Computed values

A (100) film of TiO2 (about 12 Å thick, with S for the outermost O) was studied in PW91, where its electron affinity equals 5.55 eV. In the lab, CdS (P63mc) shows an electron affinity of 4.5 eV (n-type). Within DFT (PBE), the (10-10) surface of wurtzite cadmium sulfide (thickness t = 18.1 Å) is found to have an electron affinity of 4.66 eV.